Computed values

Task: estimate the vdW-DF3-opt2 result for Sr2Al3 in Fdd2.
Answer: ΔEf -0.24 eV/atom

Q: What does GGA-PBEsol give for trigonal Cd₄Zn₂Se₅Te in No. 156?
A: The average volume per atom is 27.1 Å^3/atom.

Task: estimate the rev-vdW-DF2 result for rhombohedral ordered InAs₀.₇₅Sb₀.₂₅ in No. 160.
Answer: average volume per atom 31.4 Å^3/atom

Q: What does r2SCAN-L give for trigonal In₂AlNSb₂ in No. 156 (pressure: 6 GPa)?
A: The density of states within about 0.2 eV of the Fermi energy is 0.172 states/eV per atom.